Computed values

1. In0.3125Al0.3125Ga0.375As0.3125P0.6875/Zn0.6875Mg0.3125S0.1875Se0.8125 heterojunction on Ge(110): HSE06 with spin–orbit coupling (remark: this method failed a lab check: barrier for electrons) electron barrier from the first layer into the second -0.291 eV
2. GaN/In0.3125Al0.4375Ga0.25N heterojunction on ZnO(0001): HSE06 with spin–orbit coupling electron barrier from the first layer into the second -0.315 eV
3. AlAs0.0625P0.4375Sb0.5/InP heterojunction on InP(001): HSE06 with spin–orbit coupling (remark: the electron barrier from the first layer into the second and hole barrier from the first layer into the second missed their lab checks) electron barrier from the first layer into the second -0.445 eV
4. In0.25Al0.625Ga0.125N/GaN heterojunction on GaN(0001): HSE06 with spin–orbit coupling electron barrier from the first layer into the second 0.048 eV
5. GaAs0.5625Sb0.4375/Al0.4375Ga0.5625P0.5625Sb0.4375 heterojunction on InP(001): HSE06 with spin–orbit coupling (remark: the electron barrier from the first layer into the second and hole barrier from the first layer into the second missed their lab checks) electron barrier from the first layer into the second 0.321 eV
6. Al0.75Ga0.25P0.6875Sb0.3125/In0.4375Al0.5625P heterojunction on GaAs(001): HSE06 with spin–orbit coupling electron barrier from the first layer into the second 0.048 eV, calculated second layer's gap 2.257 eV
7. In0.4375Al0.5625As0.4375P0.5625/In0.3125Ga0.6875As heterojunction on GaAs(001): HSE06 with spin–orbit coupling electron barrier from the first layer into the second -0.422 eV
8. GaAs/In0.375Al0.3125Ga0.3125P heterojunction on GaAs(001): HSE06 with spin–orbit coupling electron barrier from the first layer into the second 0.230 eV
9. InAs0.375P0.3125Sb0.3125/InAs0.25P0.375Sb0.375 heterojunction on GaSb(001): HSE06 with spin–orbit coupling electron barrier from the first layer into the second 0.085 eV, calculated first layer's gap 0.309 eV
10. In0.4375Al0.5Ga0.0625P/GaAs on GaAs(110): HSE06 with spin–orbit coupling electron barrier from the first layer into the second -0.188 eV
11. In0.875Al0.125P0.3125Sb0.6875/Zn0.8125Cd0.1875Te on CdSe0.5Te0.5(110): HSE06 with spin–orbit coupling (remark: this method failed a lab check: barrier for electrons) electron barrier from the first layer into the second 0.717 eV
12. In0.5Ga0.5As0.25P0.75/In0.25Al0.75As0.375P0.625 heterojunction on GaAs(001): HSE06 with spin–orbit coupling electron barrier from the first layer into the second 0.047 eV
13. In0.1875Al0.5625Ga0.25P/AlAs0.5625P0.4375 heterojunction on AlAs0.4375P0.5625(001): HSE06 with spin–orbit coupling electron barrier from the first layer into the second -0.141 eV
14. Ge/In0.4375Al0.4375Ga0.125P heterojunction on Ge(110): HSE06 with spin–orbit coupling (remark: this method failed a lab check: barrier for electrons) electron barrier from the first layer into the second 0.258 eV
15. InAs0.625Sb0.375/InP0.375Sb0.625 heterojunction on InAs0.625Sb0.375(001): HSE06 with spin–orbit coupling (remark: a layer has next to no gap) electron barrier from the first layer into the second 0.354 eV, calculated first layer's gap 0.012 eV, calculated second layer's gap 0.299 eV
16. In0.4375Al0.5625P/GaAs on GaAs(110): HSE06 with spin–orbit coupling electron barrier from the first layer into the second -0.160 eV
17. In0.4375Al0.5625P/Al0.9375Ga0.0625As heterojunction on AlAs0.5625P0.4375(110): HSE06 with spin–orbit coupling electron barrier from the first layer into the second -0.011 eV
18. ZnS0.6875Te0.3125/ZnSe heterojunction on ZnSe(001): HSE06 with spin–orbit coupling (remark: the hole barrier from the first layer into the second missed its lab check) electron barrier from the first layer into the second -0.200 eV
19. In0.125Ga0.875N/In0.25Al0.4375Ga0.3125N heterojunction on In0.125Ga0.875N(0001): HSE06 with spin–orbit coupling (remark: the electron barrier from the first layer into the second missed its lab check) electron barrier from the first layer into the second 0.112 eV
20. GaAs0.9375P0.0625/In0.4375Al0.4375Ga0.125P heterojunction on GaAs(001): HSE06 with spin–orbit coupling electron barrier from the first layer into the second 0.190 eV
21. GaP0.3125Sb0.6875/AlP0.4375Sb0.5625 heterojunction on InP(001): HSE06 with spin–orbit coupling electron barrier from the first layer into the second -0.042 eV, calculated first layer's gap 0.926 eV
22. GaP0.6875Sb0.3125/GaAs heterojunction on GaAs(001): HSE06 with spin–orbit coupling (remark: the electron barrier from the first layer into the second and hole barrier from the first layer into the second missed their lab checks) electron barrier from the first layer into the second -0.371 eV
23. InP/GaP0.3125Sb0.6875 heterojunction on InP(001): HSE06 with spin–orbit coupling electron barrier from the first layer into the second 0.425 eV, calculated second layer's gap 0.926 eV
24. In0.4375Al0.5625P/Al0.875Ga0.125As heterojunction on GaAs(001): HSE06 with spin–orbit coupling electron barrier from the first layer into the second 0.035 eV